Simulation summary

## intermetallic Sr3Mg2Pd4 (C2/m)
r²SCAN results
unscreened Drude ħω_p: 4.10 eV
unscreened plasma energy (minimum over polarisation directions): 3.39 eV
lowest-energy plasmon: 6.35 eV
Q_LSP (−ε′/ε″) at 633 nm: 0.58
solar absorptance of an opaque sample: 39 %
visible light transmittance of a 10 nm film: 48 %

## barium indium gallium germanide Ba2In3Ga4Ge (P-4m2)
r²SCAN results
unscreened Drude ħω_p: 4.79 eV
unscreened plasma energy (minimum over polarisation directions): 1.99 eV
lowest-energy plasmon: 11.32 eV
Q_LSP (−ε′/ε″) at 633 nm: 0.06
solar absorptance of an opaque sample: 38 %
visible light transmittance of a 10 nm film: 19 %

## intermetallic PdCuAl3 (Cmc21)
r²SCAN results
unscreened Drude ħω_p: 3.54 eV
unscreened plasma energy (minimum over polarisation directions): 2.95 eV
lowest-energy plasmon: 16.76 eV
Q_LSP (−ε′/ε″) at 633 nm: 0.06
solar absorptance of an opaque sample: 35 %
visible light transmittance of a 10 nm film: 13 %

## Mg2Ir3Sn2 (R-3m)
r²SCAN results
unscreened Drude ħω_p: 4.77 eV
unscreened plasma energy (minimum over polarisation directions): 2.69 eV
lowest-energy plasmon: 18.72 eV
solar absorptance of an opaque sample: 44 %
visible light transmittance of a 10 nm film: 27 %
width of the hyperbolic region: 0.00 eV

## V4Al5 (I4/mmm)
r²SCAN results
unscreened Drude ħω_p: 2.78 eV
unscreened plasma energy (minimum over polarisation directions): 2.38 eV
lowest-energy plasmon: 17.50 eV
solar absorptance of an opaque sample: 46 %
visible light transmittance of a 10 nm film: 15 %
width of the hyperbolic region: 0.00 eV

## hafnium copper arsenide HfCuAs2 (P4/nmm)
r²SCAN results
unscreened Drude ħω_p: 4.70 eV
unscreened plasma energy (minimum over polarisation directions): 2.52 eV
lowest-energy plasmon: 18.61 eV
solar absorptance of an opaque sample: 45 %
visible light transmittance of a 10 nm film: 23 %
width of the hyperbolic region: 0.00 eV

## intermetallic CaCu5Ga2 (Immm)
r²SCAN results
unscreened Drude ħω_p: 6.02 eV
unscreened plasma energy (minimum over polarisation directions): 5.23 eV
lowest-energy plasmon: 12.82 eV
Q_LSP (−ε′/ε″) at 633 nm: 2.2
solar absorptance of an opaque sample: 23 %
visible light transmittance of a 10 nm film: 42 %

## intermetallic Mg2Zn (P6222)
r²SCAN results
unscreened Drude ħω_p: 5.36 eV
unscreened plasma energy (minimum over polarisation directions): 4.82 eV
lowest-energy plasmon: 11.56 eV
Q_LSP (−ε′/ε″) at 633 nm: 1.9
solar absorptance of an opaque sample: 14 %
visible light transmittance of a 10 nm film: 20 %

## intermetallic NiAgIn (Cmcm)
r²SCAN results
unscreened Drude ħω_p: 6.31 eV
unscreened plasma energy (minimum over polarisation directions): 5.62 eV
lowest-energy plasmon: 11.43 eV
Q_LSP (−ε′/ε″) at 633 nm: 0.13
solar absorptance of an opaque sample: 37 %
visible light transmittance of a 10 nm film: 31 %

## titanium zinc antimonide TiZnSb (P4/nmm)
r²SCAN results
unscreened Drude ħω_p: 2.83 eV
unscreened plasma energy (minimum over polarisation directions): 2.50 eV
lowest-energy plasmon: 16.25 eV
solar absorptance of an opaque sample: 52 %
visible light transmittance of a 10 nm film: 26 %
width of the hyperbolic region: 0.00 eV

## yttrium vanadium tin germanide YV6Sn2Ge4 (P6/mmm)
r²SCAN results
unscreened Drude ħω_p: 2.24 eV
unscreened plasma energy (minimum over polarisation directions): 1.51 eV
lowest-energy plasmon: 18.14 eV
solar absorptance of an opaque sample: 47 %
visible light transmittance of a 10 nm film: 29 %
width of the hyperbolic region: 0.00 eV

## barium platinum silicide Ba2Pt5Si (I4mm)
r²SCAN results
unscreened Drude ħω_p: 4.21 eV
unscreened plasma energy (minimum over polarisation directions): 2.21 eV
lowest-energy plasmon: 20.08 eV
solar absorptance of an opaque sample: 47 %
visible light transmittance of a 10 nm film: 26 %
width of the hyperbolic region: 0.10 eV

## uranium ruthenium carbide U2RuC2 (I4/mmm)
r²SCAN results
unscreened Drude ħω_p: 2.90 eV
unscreened plasma energy (minimum over polarisation directions): 0.65 eV
lowest-energy plasmon: 17.17 eV
solar absorptance of an opaque sample: 42 %
visible light transmittance of a 10 nm film: 20 %
width of the hyperbolic region: 0.00 eV

## Sc6As2P3S (C2/m)
r²SCAN results
unscreened Drude ħω_p: 3.48 eV
unscreened plasma energy (minimum over polarisation directions): 3.40 eV
lowest-energy plasmon: 17.95 eV
solar absorptance of an opaque sample: 61 %
visible light transmittance of a 10 nm film: 35 %
width of the hyperbolic region: 0.00 eV

## YbSn (P4/mmm)
r²SCAN results
unscreened Drude ħω_p: 4.70 eV
unscreened plasma energy (minimum over polarisation directions): 3.09 eV
lowest-energy plasmon: 13.14 eV
Q_LSP (−ε′/ε″) at 633 nm: 0.26
solar absorptance of an opaque sample: 38 %
visible light transmittance of a 10 nm film: 30 %

## Sn4Sb2TeSe (Fmm2)
r2SCAN+rVV10 results
unscreened Drude ħω_p: 4.77 eV
unscreened plasma energy (minimum over polarisation directions): 4.19 eV
lowest-energy plasmon: 15.04 eV
Q_LSP (−ε′/ε″) at 633 nm: 0.49
solar absorptance of an opaque sample: 29 %
visible light transmittance of a 10 nm film: 14 %

## intermetallic MgCoRhAl (F-43m)
r²SCAN results
unscreened Drude ħω_p: 4.68 eV
lowest-energy plasmon: 17.02 eV
Q_LSP (−ε′/ε″) at 633 nm: 0.34
solar absorptance of an opaque sample: 38 %
visible light transmittance of a 10 nm film: 25 %
average interband contribution to Im(ε) in the 800–2500 nm range: 29

## intermetallic FeNi (I41/amd)
r²SCAN results
unscreened Drude ħω_p: 6.86 eV
lowest-energy plasmon: 11.94 eV
Q_LSP (−ε′/ε″) at 633 nm: 0.16
solar absorptance of an opaque sample: 33 %
visible light transmittance of a 10 nm film: 18 %
width of the hyperbolic region: 0.00 eV

## Rb2AgCuBr4Cl2 (I4/mmm)
r2SCAN+U+rVV10 results
unscreened Drude ħω_p: 1.81 eV
unscreened plasma energy (minimum over polarisation directions): 1.19 eV
lowest-energy plasmon: 1.92 eV
extent of the optically clear region above the plasmon energy: 0.00 eV
solar absorptance of an opaque sample: 64 %
visible light transmittance of a 10 nm film: 82 %

## hafnium zirconium titanium nitride HfZr2TiN4 (P2/m)
r²SCAN results
unscreened Drude ħω_p: 7.47 eV
unscreened plasma energy (minimum over polarisation directions): 7.16 eV
lowest-energy plasmon: 3.15 eV
extent of the optically clear region above the plasmon energy: 0.00 eV
Q_LSP (−ε′/ε″) at 633 nm: 4.2
solar absorptance of an opaque sample: 17 %

## Hf4InC2Te (P-6m2)
r²SCAN results
unscreened Drude ħω_p: 3.19 eV
unscreened plasma energy (minimum over polarisation directions): 1.67 eV
lowest-energy plasmon: 18.73 eV
solar absorptance of an opaque sample: 47 %
visible light transmittance of a 10 nm film: 33 %
width of the hyperbolic region: 0.00 eV

## intermetallic La3Ru4Ga4 (I-43m)
r²SCAN results
unscreened Drude ħω_p: 2.45 eV
lowest-energy plasmon: 12.75 eV
solar absorptance of an opaque sample: 44 %
visible light transmittance of a 10 nm film: 29 %
average interband contribution to Im(ε) in the 800–2500 nm range: 45

## intermetallic PdAu2Sn4 (R-3m)
r²SCAN results
unscreened Drude ħω_p: 6.26 eV
unscreened plasma energy (minimum over polarisation directions): 5.64 eV
lowest-energy plasmon: 13.11 eV
Q_LSP (−ε′/ε″) at 633 nm: 0.56
solar absorptance of an opaque sample: 26 %
visible light transmittance of a 10 nm film: 18 %

## Ta5FeRu4 (P4/mmm)
r²SCAN results
unscreened Drude ħω_p: 4.05 eV
unscreened plasma energy (minimum over polarisation directions): 2.77 eV
lowest-energy plasmon: 16.13 eV
solar absorptance of an opaque sample: 42 %
visible light transmittance of a 10 nm film: 18 %
width of the hyperbolic region: 0.00 eV